Simulation summary

We ran G0W0 and the Wannier-Mott model, for the lowest exciton, which may be dark or indirect on cobalt antimonide (CoSb3) (Im-3) (r2SCAN-optimized structure) (remark: with the binding by the Wannier–Mott model) and found that its calculated optical band gap energy is 0.62 eV. When CoSb3 (Im-3) is measured, the band gap is 0.23 eV (skutterudite).
When Sb_In in InSb-I is calculated with HSE06 (remark: further charges may be stable), the double donor level (2+/1+) above E_v is 0.27 eV and the double donor level (2+/1+) below E_c is 0.09 eV.
When electrons in scandium tin selenide (ScSnSe3) (Cmc21) is calculated with r2SCAN + SOC (remark: The undoped crystal's own electrons and holes change the coefficient by 10 μV/K or more up to 10²⁰ per cm³ at 300 K, up to 10²¹ at 600 K and up to 10²¹ at 900 K, and the second set's often at heavier doping and lower temperature too. Those values, of which some even have their sign reversed, hang on the overlap, and on giving electrons and holes the same relaxation time. r2SCAN can close a real gap. HSE06 gives these bands no gap), the Seebeck coefficient at 900 K and a carrier concentration of 1e+20 cm⁻³ is 2 μV K⁻¹.
We ran r2SCAN on ordered Ba0.5Ca0.5Al (C2/m) and found that its heat of formation is -0.2 eV/atom.
When Au6Zn12Sn (R-3m) is calculated with r2SCAN, the EFG V_zz (Au) is 7.16 ×10²¹ V/m², the η_Q(Au) is 0.39, the absolute value of eQV_zz/h at the gold nucleus is 94.7 MHz and the highest-frequency Au NQR line is 48.5 MHz.
We ran r2SCAN on Ti4Mo3Pt intermetallic (Pmmm) and found that its EFG V_zz (Pt) is 26.9 ×10²¹ V/m² and its η_Q(Pt) is 0.20.
When the 193Ir Mössbauer spectrum of IrLa3PtRhSn3 (P-6) is calculated with r2SCAN, the Ir quadrupole splitting is 7.21 mm/s, the EFG V_zz (Ir) is 46.7 ×10²¹ V/m² and the η_Q(Ir) is 0.00.
When YIr2(111) [Fd-3m] on top of barium carbonate (100) [Pnma] is calculated with r2SCAN+rVV10 (remark: this method failed a lab check: work of separation), the ideal work of separation (W_sep) is 1.12 J m-2.
When gold tantalum sulfide (AuTa2S4) (Imm2) is calculated with r2SCAN, the EFG V_zz (Au) is -45.1 ×10²¹ V/m², the η_Q(Au) is 0.10, the absolute value of eQV_zz/h at the gold nucleus is 597 MHz and the highest-frequency Au NQR line is 299 MHz.
We ran r2SCAN on FMnSbSr (P4/nmm) and found that its Néel point is 147 K, its magnetic transition temperature from mean-field theory (MFT) is 746 K, its total magnon bandwidth W_mag is 86 meV and its maximum magnon propagation speed is 23 km s⁻¹.
When FeCo3Pt4 intermetallic (Pmma) is calculated with r2SCAN, the EFG V_zz (Fe) is -0.90 ×10²¹ V/m² and the η_Q(Fe) is 0.52.
When V4MnNi15 intermetallic (P4/mmm) is calculated with r2SCAN + SOC, the Mn orbital magnetic moment (spin quantization axis along c) is 0.015 μB and the Mn orbital magnetic moment (spin quantization axis along a) is 0.015 μB.
We ran r2SCAN+U+rVV10 shifted to the HSE06 gap on BeInVF6 (P1) and found that its photon energy hν at the 10 per micron onset of direct absorption is 5.39 eV.
We ran r2SCAN on CaNiIrGa2 intermetallic (I-4m2) and found that its EFG V_zz (Ni) is -0.30 ×10²¹ V/m².
We ran r2SCAN+rVV10 on VNi3(101) [I4/mmm] on top of bismuth disulfide (10-1) [C2/m] and found that its interface dipole potential step ΔV is -0.84 eV.
When CoO6P2 (C2/c) (600 K) is calculated with r2SCAN+U, the phonon thermal conductivity in the b direction inside one 100 nm grain is 1.5 W m⁻¹ K⁻¹ and the intragrain lattice thermal conductivity along c for a grain size of 100 nm is 1.3 W m⁻¹ K⁻¹.
We ran r2SCAN+rVV10 on the 197Au Mössbauer spectrum of gold gallium sulfide (AuGa4S7) (Pmn21) and found that its Au quadrupole splitting is -3.84 mm/s, its EFG V_zz (Au) is -32.1 ×10²¹ V/m² and its η_Q(Au) is 0.90.
We ran r2SCAN on FeNiIr (Imm2) and found that its EFG V_zz (Ir) is 8.39 ×10²¹ V/m², its η_Q(Ir) is 0.91, its absolute value of eQV_zz/h at the iridium nucleus is 166 MHz and its highest-frequency Ir NQR line is 93.5 MHz.
We ran r2SCAN with HSE06 band edges on interstitial B in PKU-5 (Al4B6O15) (remark: further charges may be stable) and found that its ZPL (e⁻ capture at q = +1) is 3.90 eV, its E_rel (e⁻ capture at q = +1) is 1.47 eV, its average phonon energy for electron capture in charge state +1 is 145 meV, its luminescence band maximum for radiative capture of an electron by the defect with charge +1 is 2.43 eV and its emission bandwidth at room temperature for electron capture by a center of charge +1 is 1.09 eV.
When the 193Ir Mössbauer spectrum of NbIrGa intermetallic (P-6m2) is calculated with r2SCAN, the Ir quadrupole splitting is 1.82 mm/s, the EFG V_zz (Ir) is 11.8 ×10²¹ V/m² and the η_Q(Ir) is 0.00.
We ran r2SCAN with HSE06 band edges on v_W in α-La2O9W2 (Wyckoff 2i, x = 0.22, y = 0.94, z = 0.27, growth conditions giving the defect its lowest formation energy) and found that its E_f(q = -6, E_F = E_VBM) is 21.33 eV.
When Fe2RhPt3 intermetallic (Cmmm) is calculated with r2SCAN + SOC, the Fe orbital magnetic moment (spin quantization axis along c) is 0.074 μB, the Rh orbital magnetic moment (spin quantization axis along c) is 0.057 μB, the Fe orbital magnetic moment (spin quantization axis along b) is 0.070 μB and the Rh orbital magnetic moment (spin quantization axis along b) is 0.043 μB.
We ran r2SCAN+rVV10 shifted to the HSE06 gap on C5H4ClNO2 (P21/c) and found that its reciprocal dispersive power is 13.
When NbRhIrGa intermetallic (I-4m2) is calculated with r2SCAN, the EFG V_zz (Rh) is -1.79 ×10²¹ V/m².